Simulation summary

[LDA] C10H6Br6N2O2 (No. 2): electron band mass = 1.50 m0
[GGA-PBEsol] CHf4Mg2N (No. 164): volume = 17.4 Å^3/atom